DFT results

## gas-phase reaction between WCl6 and CH3 yielding WCl5 and CH3Cl by abstraction
ωB97X-D3(BJ) results
activation entropy at 298 K and 1 bar (from separated reactants, doublet path): -99.5 J/(mol K)
zero-point contribution to the activation enthalpy (from separated reactants, doublet path): 6.9 kJ/mol

## gaseous RhMeF⁻, triplet, anion of: fluoro(methyl)rhodium
ωB97X-D3(BJ) results
Hirshfeld charge on the Rh atom: -0.05 e
Hirshfeld charge on the methyl ligand: -0.45 e
Hirshfeld charge on the F atom: -0.50 e
Hirshfeld spin population on the Rh atom: 1.86
Hirshfeld spin population on the methyl ligand: 0.05
Hirshfeld spin population on the F atom: 0.08

## the gas-phase dissociation As(CF3) → As + CF3
B2GP-PLYP-D3(BJ)//ωB97X-D3(BJ) results
remark: not checked against measurements
bond dissociation energy at 0 K: 2.26 eV

## gas-phase reaction Rh(MeCp)(chd) + H2 → RhH(chd) + MeCpH, chd: 1,3-cyclohexadiene
r2SCAN-D4//PBE0-D3(BJ) results
remark: not checked against measurements
reaction enthalpy at 298 K: 240.6 kJ/mol

## cleavage of hydrogen from surface-bound CH3C, with CH2C and H both staying adsorbed, on tetragonal MoSi2(112) terminated by silicon
optB88-vdW//rev-vdW-DF2 results
remark: the same calculation in rev-vdW-DF2 missed its lab check
activation barrier from the adsorbed reactant: 1.31 eV

## near-interface C dangling bond backed by three Si, SiO2 on 4H-SiC(1-100), 0.4 Å into the 4H-SiC from interface 1, Fermi level at the VBM of 4H-SiC, against H2 molecules
HISS results
remark: one site in one model; not checked against measurements
formation energy from the H-passivated site (charge +1): 2.53 eV
formation energy from the H-passivated site (charge 0): 2.27 eV
formation energy from the H-passivated site (charge -1): 4.51 eV

## monolayer H-WSTe (S–W–Te, S side down) stacked on monolayer MoSe2 in the AbA CbC configuration, sites lettered from the bottom, anions in capitals, strained to a common lattice
optB86b-vdW results
remark: not checked against measurements
valence band maximum relative to the vacuum above: -3.871 eV
conduction band minimum relative to the vacuum above: -3.225 eV

## the gas-phase dissociative electron attachment e⁻ + ZnEt(OiPr) → ZnEt + OiPr⁻
B2GP-PLYP-D3(BJ)//ωB97X-D3(BJ) results
remark: not checked against measurements
thermochemical threshold energy at 0 K: 2.03 eV